| compound | system | functional | remark | result |
|---|---|---|---|---|
| Sn at the fcc Rh Σ7 (321)[-111] symmetric tilt GB | area per solute atom of 0.81 nm² | RPBE | the same calculation in r2SCAN missed its lab check | segregation energy from a substitutional site in bulk Rh (negative if bound) (most stable site) -0.30 eV |
| Zr at the coincidence interface of Rh(111) with O-terminated α-quartz SiO2(0001) | substituting on the most compressed Rh site, one solute atom per 0.81 nm², matched at 13:4 surface cells, rotated by 13.9°, SiO2 strained by -1.5% and -1.5% | DFT-r2SCAN | not checked against measurements; an idealized interface, with no sites tried inside the SiO2 | segregation energy from a substitutional site in bulk Rh (negative if bound) -2.63 eV |